Computed values

formula & case & method & remark & C$_{Q}$(⁹¹Zr) [MHz] \\
\hline
monoclinic ZrO$_{2}$ & F interstitial defect adjacent to Zr-site Nb (F$_{i}$–Nb$_{Zr}$), charge -1, spin 1/2, about C1 symmetry, nucleus: Zr with 7 O at 2.05 to 2.30 Å, 3.38 Å from the atom with the most spin & r2SCAN on HSE06 geometries & not checked against measurements & -33.9 \\